Calculated properties

When iron incorporated on the nickel sublattice (FeNi) in CaNi$_2$Zn$_3$ [P6/mmm, no. 191] (1 in every 12 substituted) is calculated with MACE-MPA-0 (machine-learned potential), the substitution energy is 1.06 eV.